* the reaction Rh(hfac)* + O* → Rh(CF3C(O)CC(CF3)O)* + OH* on Rh(100), hfac: hexafluoroacetylacetonate: rev-vdW-DF2 (remark: this method missed its lab check; a bond is so stretched that an adsorbate may be little more than its pieces; the barrier may be too low, as DFT didn't follow the whole path) E_a relative to separately adsorbed reactants 1.20 eV
* silicon-assisted abstraction MoO2Br2* + Si* → MoO2Br* + SiBr* on Mo(321) precovered with 5.4 Si per nm², 1.11 nm² cell: optB88-vdW//rev-vdW-DF2 (remark: the same calculation in rev-vdW-DF2 missed its lab check on clean surfaces' barriers; it may split as it lands) E_a relative to separately adsorbed reactants 0.71 eV
* reaction Ir(MeCp)(cod)* + O* → Ir(MeCp)* + cyclo[CH(O)CH2CH2CHCHCH2CH2CH]* on Ir(111) precovered with 7.4 O per nm², 1.61 nm² cell, cod: 1,5-cyclooctadiene: optB88-vdW//rev-vdW-DF2 (remark: the same calculation in rev-vdW-DF2 missed its lab check on clean surfaces' barriers; includes a transfer of charge that depends on the cell, and is probably overstated; DFT didn't follow the whole path) E_a relative to separately adsorbed reactants 2.37 eV